Task: estimate the r²SCAN result for the (100) face of orthorhombic Mg₂CdTe₃ in Cmc2₁, No. 36.
Answer: surface energy 0.30 J/m2

Task: estimate the r²SCAN result for orthorhombic AcSn₅ in Immm, No. 71.
Answer: energy of the cheapest swap of two unlike atoms 1.74 eV

Q: What does r²SCAN give for SrCa26(O2)27 in I4/mmm?
A: The density is 3.39 g/cm³, the energy above competing phases is 80 meV/atom and the cohesive energy is 4.66 eV/atom.

Task: estimate the r²SCAN result for a dilute Bi dopant in triclinic CoNi₇Si₈ in P1̄, No. 2.
Answer: heat of solution of Bi 2.56 eV, heat of solution of Bi at saturation 2.56 eV and change of volume by one atom of Bi 14.0 Å³

Q: What does r²SCAN give for monoclinic Ti₇GeO₁₆ in Pc, No. 7?
A: The net moment is 0.00 μB/atom.

Task: estimate the r²SCAN result for the (102) face of tetragonal Hf₂Cu₂In in P4₂/mnm, No. 136.
Answer: surface energy 2.00 J/m2

Q: What does r²SCAN+U give for KNa2FeO3 in Pnma?
A: The bulk modulus is 61 GPa.

Q: What does DD-RSH-CAM with spin-orbit coupling give for trigonal SrCa₂O₃ in P3̄m1, No. 164?
A: The theoretical band gap is 6.64 eV.

Task: estimate the r²SCAN+rVV10 result for the (110) face of monoclinic GdAg₃Br₆ in C2, No. 5.
Answer: surface energy 0.24 J/m2

Task: estimate the r²SCAN result for trigonal Ba₁₂La₈Ti₈TaNb₇O₆₀ in P3m1, No. 156.
Answer: net moment 0.00 μB/atom

Task: estimate the r²SCAN+U result for monoclinic NaLi₂₃Mn₄Cl₃₂ in C2/m, No. 12.
Answer: volume 18.4 Å³/atom

Q: What does r²SCAN+U give for monoclinic Ba₂MnO₃ in C2/c, No. 15?
A: The energy of formation is -2.60 eV/atom.

Q: What does r²SCAN give for monoclinic La₇YNb₂₄O₇₂ in Cm, No. 8?
A: The volume is 14.0 Å³/atom.

Task: estimate the r²SCAN result for the (010) face of alpha-NaSbS₂.
Answer: surface energy 0.22 J/m2

Task: estimate the the RPA on formation and cohesion (on r²SCAN's orbitals) result for orthorhombic Ta₂NiRh₅ in Pbam, No. 55.
Answer: formation energy by the RPA -0.58 eV per atom and cohesive energy by the RPA 6.66 eV per atom

Q: What does r²SCAN give for orthorhombic NaSr₅Tl₆ in Immm, No. 71?
A: The bulk modulus is 28 GPa.